Calculated properties

compound; space group; method; cell volume per atom [Å³ per atom]
VNbO4; I-4m2; MACE-MPA-0 (machine-learned potential); 12.9
Ga2PAs; P3m1; PBEsol; 21.8